Calculated properties

With DFT-r2SCAN, we obtain for heavily Be-doped 4H-SiC (P6_3mc) with 6.25% substitution on the C sublattice (3.0×10²¹ cm⁻³) (r2SCAN cell dimensions of the dopant-free crystal, periodic neutral dopants, k site 4-fold coordinated by Si, local point group 3m, spin-orbit effects excluded) (remark: not checked against measurements; another form is close in energy, and other methods may prefer it; the valence band edge is ill-defined) a theoretical mean energy of the second-lowest minority-spin impurity band in the gap (above the valence band edge) of 0.95 eV, a theoretical bottom of the second-lowest minority-spin impurity band in the gap (above the valence band edge) of 0.59 eV, a theoretical top of the second-lowest minority-spin impurity band in the gap (above the valence band edge) of 2.25 eV, a filling of the second-lowest minority-spin impurity band in the gap of 81 %, a share on Be of the second-lowest minority-spin impurity band in the gap of 29 % and a share on Be's neighbors of the second-lowest minority-spin impurity band in the gap of 32 %.